Computed values

| compound | system | method | remark | phonon thermal conductivity degradation (T = 300 K) [%] | extra thermal resistivity at T = 300 K [m K/kW] |
|---|---|---|---|---|---|
| rutile SnO2 | Co_Sn, charge q = 0, spin moment 1 μ_B, n_def = 1×10²⁰ cm⁻³, orientationally averaged | HSE06 (partly with r2SCAN force constants) + T-matrix and Boltzmann transport | the same calculation in r2SCAN missed its lab check; leaves out scattering by the defect's spin or reorientation | 16 | 4.0 |